{"formula": "D03-type vanadium-gallium", "case": "element: N", "xc": "r2SCAN", "mean binding energy of N in the voids [eV per atom]": 1.87, "swelling on filling with N [%]": 10.1, "energy above rivals once filled with N [meV per atom]": 181, "size of the change of volume for each N atom added [Å³]": 5.6, "mean binding energy of the N that fills it [eV]": 1.87}